DFT results

## amorphous InGaZnO4, O atom (bonded to 3 In; 3.78 Å from the defect) at interstitial H (charge -1; as H on metal; nearest metals In at 1.8 Å, In at 1.8 Å, Ga at 2.7 Å, Ga at 3.1 Å and In at 3.2 Å)
r2SCAN results
remark: such values missed their lab check; a learned potential made the glass; usually not the lowest form at this charge
quadrupole coupling C_Q of ¹⁷O: 5.22 MHz
field-gradient asymmetry η: 0.25